PBEsol+DMFT gives AlB2-type NbB2 (space group P6/mmm) (-0.8% biaxial strain in the (10-10) plane) a max. long-lived d moment (PM state) of 0.043 Bohr magnetons, a maximum instantaneous local moment of a d shell of 1.677 Bohr magnetons and a QP mass enhancement of 1.061.